Computed values

Crystal, Case, Functional, Remark, log10 of the rate of passage through the TS in s⁻¹ per free site from the gas-phase reactant at 1 Torr and 25 °C, log10 of the rate of passage through the TS in s⁻¹ per free site from the gas-phase reactant at 1 Torr and 250 °C, log10 of the rate of passage through the TS in s⁻¹ per free site from the gas-phase reactant at 1 Torr and 600 °C
Si(100)(2×1) with two Cl atoms per dimer (one on each Si), "etch step Cl2(g) → Cl (on the site's neighbour Si) + Cl (on the site's own Si), with the surface's Si-Si parted (the first reaction of Cl2 near the Si-O back bond of (*O)(*Si)(*SiCl)SiCl; O inserted in one of its back bonds), 1.18 nm² surface cell", transition-state theory on RPBE//r²SCAN+rVV10, r2SCAN+rVV10 missed its lab check on barriers; another bond may react more easily, -18.1, -9.2, -4.4